Compound & Case & Method & Remark & Quadrupole coupling C_Q of ⁶⁷Zn [MHz] \\
\hline
a-InGaZnO₄ cooled at a rate of 3 × 10¹² K/s & Zn atom (bonded to 4 O at 1.93 to 1.96 Å), pristine, quenched model 1 & LAK on r2SCAN geometries & such values missed their lab check; a learned potential made the glass; the sign means little, as η is near 1 & -14.3 \\